freestanding (1̄11)-oriented monoclinic HfO₂ (P21/c) thin film with a thickness of 6 cation layers, indium doping in the second cation plane, 2 In in place of Hf plus 1 O vacancy per 44 Å², bare surfaces by r2SCAN on r2SCAN+rVV10 geometries (remark: the same calculation in r2SCAN+rVV10 missed its lab check; includes a move of the O vacancy to the surface) => energy change on moving In from the film's middle to the site, negative if favorable -0.292 eV per In